With PET-OMat-S (machine-learned potential), we obtain for L12 Ni3Ge (remark: without LO-TO splitting) a highest optical phonon frequency at Γ of 287 cm-1.